With r2SCAN+rVV10, we obtain for Pb substituting for Sc in Sc6TeO12 [R-3] (1 in 12) (remark: doubtful: the cell isn't fully relaxed) a substitution energy of 8.34 eV.

With r2SCAN, we obtain for Sr substituting for Lu in Lu3TlC [Pm-3m] (1 in 24) a substitution energy of 1.95 eV.

With optB88-vdW, we obtain for the point defect La_{Y} (next to 3 P and 3 Te) in rhombohedral Y8P3Te4Se [R-3m] (1/16 substitution) (remark: doubtful: it includes the strain energy of another functional's geometry) a substitution energy of 0.04 eV.

Calculations on W substituting for Ta in K3ScTa2O9 [P-3m1] (1 in 6) with PET-OMAD-S (machine-learned potential) yield a substitution energy of 0.05 eV.

Calculations on the point defect Sn_{Si} (site 6 of 6) in orthorhombic Si2CGe [Pmm2] (1/24 substitution) with r2SCAN yield a substitution energy of 1.40 eV.

Calculations on the point defect Si_{Sb} (site 3 of 3) in monoclinic ordered Ga0.8Al0.2As0.4Sb0.6 [Cm] (1/9 substitution) with HSE06 yield a substitution energy of 1.23 eV.

With PBEsol+D3(BJ), we obtain for the point defect Zn_{Ag} in tetragonal AlAgSe2 [P-4m2] (1/8 substitution) (remark: doubtful: it includes the strain energy of another functional's geometry) a substitution energy of 0.38 eV.

Calculations on the point defect Pd_{W} in alpha-WO3 [P4/ncc] (1/8 substitution) with PBEsol (remark: doubtful: the cell isn't fully relaxed) yield a substitution energy of 10.89 eV.

Calculations on Fe substituting for Cu in PdCu2In [P4/mmm] (1 in 16) with GAM yield a substitution energy of 0.72 eV.

With PBEsol, we obtain for the point defect Li_{Si} in tetragonal Ir3Si [I4/mcm] (1/8 substitution) a substitution energy of 2.35 eV.

With r2SCAN+rVV10, we obtain for the point defect Ga_{Si} (next to 3 C) in monoclinic Ge2SiC [Pm] (1/6 substitution) (remark: doubtful: it includes the strain energy of another functional's geometry) a substitution energy of -0.16 eV.

Calculations on Ni substituting for Cr in CrIr7 [Fm-3m] (1 in 4) with SevenNet-0 (machine-learned potential) yield a substitution energy of 1.21 eV.

With r2SCAN+D3(BJ), we obtain for the point defect Re_{Mo} (next to 6 S) in hexagonal VMoS3Te [P-6m2] (1/6 substitution) a substitution energy of 1.51 eV.

Calculations on Bi substituting for Te in Pb4S2SeTe [Pmm2] (1 in 4) with WC (remark: doubtful: it includes the strain energy of another functional's geometry) yield a substitution energy of 1.24 eV.

With r2SCAN, we obtain for the point defect W_{Ti} (next to 8 Ga and 4 Ti) in orthorhombic Ga5Ti3 [Pmmm] (1/12 substitution) a substitution energy of 1.32 eV.

Calculations on the point defect Hf_{Nb} in tetragonal Au2Nb [I4/mmm] (1/9 substitution) with r2SCAN yield a substitution energy of -1.03 eV.

Calculations on the point defect Hf_{Zr} in tetragonal MoZr2Ge2 [P4/mbm] (1/12 substitution) with PET-OMat-S (machine-learned potential) yield a substitution energy of 0.20 eV.

With r2SCAN+rVV10, we obtain for the point defect Pb_{Sb} in monoclinic In3SbS6 [P2_1/m] (1/4 substitution) a substitution energy of 0.04 eV.

With r2SCAN+D3(BJ), we obtain for the point defect S_{Te} (next to 3 Sb) in trigonal BiSb2Te3 [P-3m1] (1/24 substitution) a substitution energy of -0.07 eV.

With r2SCAN+rVV10, we obtain for the point defect Ca_{Ga} (site 1 of 2) in 3R-GaSe (1/14 substitution) a substitution energy of -0.92 eV.

Calculations on the point defect Ta_{Ti} in B11 CuTi (1/16 substitution) with optPBE-vdW (remark: doubtful: it includes the strain energy of another functional's geometry) yield a substitution energy of 0.36 eV.

Calculations on the point defect Co_{Ni} (14-fold site) in hexagonal Ni2Ge [P6_3/mmc] (1/24 substitution) with HSE06 yield a substitution energy of 1.11 eV.

Calculations on the point defect Si_{P} in a sheet of GeP (1/24 substitution) with N12 (remark: doubtful: it includes the strain energy of another functional's geometry) yield a substitution energy of 1.59 eV.

With PET-OMat-S (machine-learned potential), we obtain for the point defect In_{Ga} in tetragonal GaZnMn2 [P4/mmm] (1/8 substitution) a substitution energy of 0.91 eV.

Calculations on the point defect Pb_{Al} in L21 AlCo2Zr (1/8 substitution) with PET-OMat-S (machine-learned potential) yield a substitution energy of 2.01 eV.

Calculations on N substituting for O (6-fold site) in BaTi2Nb2O6 [Cmmm] (1 in 18) with HSE06 (remark: doubtful: it includes the strain energy of another functional's geometry) yield a substitution energy of 3.28 eV.

Calculations on the point defect Mg_{Zn} (site 2 of 2) in hexagonal Zn2CdS3 [P6_3mc] (1/16 substitution) with r2SCAN yield a substitution energy of -1.35 eV.

With HSE06, we obtain for the point defect Sb_{Ge} in trigonal Ti5Ge3 [P-31m] (1/18 substitution) a substitution energy of 0.65 eV.

Calculations on the point defect Bi_{Te} in triclinic AuTeH [P-1] (1/12 substitution) with PET-MAD-S 1.6 (machine-learned potential) (remark: doubtful: it includes the strain energy of another functional's geometry) yield a substitution energy of 0.52 eV.

Calculations on the point defect Ir_{Ga} (site 1 of 2) in beta-Ga2Se3 (1/12 substitution) with mBEEF (remark: doubtful: it includes the strain energy of another functional's geometry) yield a substitution energy of 3.42 eV.

Calculations on the point defect Ru_{Rh} in monoclinic Ga3Rh2Sr2 [C2/m] (1/8 substitution) with r2SCAN+rVV10 yield a substitution energy of 1.06 eV.

With PBEsol, we obtain for the point defect Hf_{Zr} (7-fold site) in monoclinic CoZr3Si3 [C2/m] (1/18 substitution) a substitution energy of 0.25 eV.